First-principles data

monoclinic HfO2, B substitutional on Hf, q = -1; r2SCAN (remark: such values missed their lab check, which had only other elements; the frozen core may make Hf's shifts 10 to 20% too large); initial-state ΔBE(Hf 4f) vs. defect-free crystal (single atom at r = 3.9 Å from defect center): -0.45 eV
O-deficient monoclinic ZrO2 (P21/c) with 1.56% of O sites vacant and uncompensated, Zr32O63 supercell, cell shape and volume relaxed to zero stress; r²SCAN+rVV10; mass density ρ: 5.831 g/cm3; effective polar phonon frequency ω_eff: 352 1/cm
gas-phase dissociative electron attachment e⁻ + AlMe2(NCO) → AlMe2 + NCO⁻; r²SCAN-D4//ωB97X-D3(BJ) (remark: not checked against measurements); E_th (thermochemical, 0 K): 1.93 eV
Cl_i defect in amorphous In-Ga-Zn oxide, cation ratio In:Ga:Zn = 5:1:6, at a site where it rests at charge -1 as a chloride ion, with Cl bonded to Zn at 2.32 Å, In at 2.52 Å, Zn at 2.60 Å, Zn at 2.79 Å, Fermi level at the conduction band minimum, against ½Cl2; r2SCAN (remark: a learned potential made the glass; not checked against measurements; one site in one model); E_form, charge state -1: -0.59 eV
initially unpassivated aluminum (111) surface with nitrogen adsorbed to an areal density of 3.6 atoms/nm², reaction 1/2 N2(g) → N(surface), A = 0.83 nm² per surface cell; rev-vdW-DF2//r²SCAN+rVV10 (remark: r2SCAN+rVV10 missed its lab check; a rebuilt layer, which a real surface needn't reach); mean reaction energy between zero coverage and this coverage: -1.56 eV; mean reaction energy between 1.2 nm⁻² and this coverage: -1.71 eV
zincite (ZnO), complex of a N substitutional on O and a vacancy on the O sublattice, q = +1; r2SCAN (remark: such values missed their lab check, which had only other elements); initial-state ΔBE(Zn 2p) vs. defect-free crystal (single atom at r = 1.4 Å from defect center): 1.14 eV; initial-state ΔBE(Zn 2p) vs. defect-free crystal (single atom at r = 2.1 Å from defect center): 0.13 eV; initial-state Zn 2p BE shift vs. the perfect crystal (avg. of 2 atoms, 2.9 Å from defect center): 1.54 eV; initial-state Zn 2p BE shift vs. the perfect crystal (avg. of 2 atoms, 3.1 Å from defect center): 0.08 eV; initial-state ΔBE(Zn 2p) vs. defect-free crystal (single atom at r = 3.9 Å from defect center): 1.38 eV; initial-state ΔBE(Zn 2p) vs. defect-free crystal (single atom at r = 4.6 Å from defect center): 0.14 eV
the gas-phase reaction Mg(OEt)2 → Mg(OEt) + OEt; CCSD(T)//PBE0-D3(BJ) (remark: not checked against measurements); bond strength as the dissociation enthalpy at T = 298 K: 401.0 kJ mol⁻¹
NF3 adsorbed on the clean Mo(110) surface, coverage 0.89 × 10¹⁴ cm⁻², molecular state; r²SCAN+rVV10 (remark: at best metastable, as a reacted form is lower in r2SCAN+rVV10); closest bonding distance of adsorbate N to surface Mo: 2.29 Å; maximum adsorption-induced F–N bond length change: 0.026 Å